According to DFT-r2SCAN, Lu6Y4Te15 (space group C2/m) (temperature: 300, carriers: electrons, doping: 19) has an n-type power factor anisotropy at 300 K (AMSET, best-axis peak over worst-axis value at the same doping) of 25.3, a peak n-type ZT at 300 K with an assumed lattice thermal conductivity of 0.39, an electron deformation potential of 2.6 eV and an electronic contribution to the dielectric constant as entered in AMSET of 8.4.